{"formula": "ZnMg2O3", "case": "slab cut parallel to the (001) plane, thickness ≈ 9 Å, indexed as {110} in the underlying cubic cell, Cd substituted for the outermost Mg", "xc": "HSE06", "ionization energy [eV]": 5.3}